Simulation summary

| formula | symmetry | system | theory | result |
|---|---|---|---|---|
| NiFe7B4 | Cmm2 | - | PET-OMat-S (machine-learned potential) | lowest zone-center optical phonon frequency (negative if imaginary) 94.15 cm-1 |
| MnPtTe2 | Pmma | +1% uniaxial strain along [100] | DFT (PBE) | total magnetic moment per atom 0.79 μB/atom |
| BiSbSe3 | Pnma | - | PBE+D3(BJ) | a 11.58 Å; unit-cell edge length b 4.052 Å; cell parameter along the c axis 11.46 Å; crystal density 7.011 g/cm^3; ⟨dNN⟩ 2.742 Å; min. Sb–1NN distance 2.647 Å |
| cubic ordered AlSb₀.₂₅As₀.₇₅ | No. 215 | +0.75% biaxial strain in the (001) plane | GFN1-xTB (tight binding) | energy relative to the unstrained structure 0.554 meV/atom; ⟨σ∥⟩ (tension positive) 0.512 GPa |